{"formula": "α-Al2O3 with a hydroxylated (0001) facet carrying terminal OH at 5.1 nm⁻² and bridged OH at 5.1 nm⁻²", "case": "Br atom (bonded to Al of the surface; accepting an H bond from O) of reacted HBr (split into Br (on Al) and H (on O)), adsorbed at a surface density of 0.73 × 10¹⁴ per cm²", "xc": "PBEsol ΔSCF on r2SCAN+rVV10 geometries", "remark": "not checked against measurements; other products may be lower", "Br 3d5/2 binding energy shift relative to Br bonded to H in gas-phase HBr [eV]": -2.70}